{"compound": "alpha-quartz silica", "system": "Mg–Li defect pair (Mg_Si–Li_i), spin-1 center in the +1 charge state, symmetry close to C2", "method": "HSE06", "remark": "the ground state is unsure", "N↑ − N↓ summed over all Li atoms [electrons]": 0.00, "N↑ − N↓ summed over all Mg atoms [electrons]": 0.00, "N↑ − N↓ summed over all O atoms [electrons]": 2.03, "N↑ − N↓ summed over all Si atoms [electrons]": -0.03}